formula, case, method, remark, ground-state O partial charge from intrinsic atomic orbitals [e]
SiO2 on Si(110) (model 2), O atom (bonded to 1 Si at 1.53 Å; 0.0 Å from the defect's centre; 3.6 Å into the amorphous SiO2 from the interface) at an O dangling bond (backed by one Si) (charge -1; 3.6 Å into the amorphous SiO2 from the interface) in a stack, HSE, one small model of the interface, -1.02